Calculated properties

According to r²SCAN+D3(BJ), BiTeF (space group P3m1) has a volume of 24.7 Å³ per atom.